DFT results

1. cubic CrIrMnSi (F-43m): r²SCAN D(E) averaged from about 0.4 eV below to about 0.4 eV above EF 0.396 states/eV per atom, spin polarization P close to the Fermi level 38.33 %, highest spin magnetic moment among all atomic sites 3.960 μB